Computed values

## hexagonal Ir6SrGe3Si [#187]
r²SCAN results
Ir 5d electron count per atom (filled states): 8.1
centroid of the occupied Ir 5d PDOS (EF = 0): -3.14 eV
Ge 4s electron count per atom (filled states): 1.4
centroid of the occupied Ge 4s PDOS (EF = 0): -9.55 eV
Ge 4p electron count per atom (filled states): 2.9
centroid of the occupied Ge 4p PDOS (EF = 0): -4.30 eV

## tetragonal SnPt4La2Si3 [#115]
r²SCAN results
Sn 5s electron count per atom (filled states): 1.3
centroid of the occupied Sn 5s PDOS (EF = 0): -8.30 eV
Sn 5p electron count per atom (filled states): 2.6
centroid of the occupied Sn 5p PDOS (EF = 0): -3.92 eV
Si 3p electron count per atom (filled states): 2.8
centroid of the occupied Si 3p PDOS (EF = 0): -3.90 eV

## tetragonal In2Y2Ba [#127]
r²SCAN results
In 5p electron count per atom (filled states): 2.6
centroid of the occupied In 5p PDOS (EF = 0): -1.64 eV

## monoclinic NiFeZr4As2 [#6]
r²SCAN results
Zr 4d electron count per atom (filled states): 3.1
centroid of the occupied Zr 4d PDOS (EF = 0): -2.01 eV
Fe 3d electron count per atom (filled states): 6.8
centroid of the occupied Fe 3d PDOS (EF = 0): -2.10 eV
Ni 3d electron count per atom (filled states): 8.8
centroid of the occupied Ni 3d PDOS (EF = 0): -2.23 eV